First-principles data

crystal	symmetry	case	functional	volume [Å³ per atom]
SrPbCu2O2S2	P3m1	-	optPBE-vdW	19
In2AlPSb2	Cm	2 GPa	LDA	28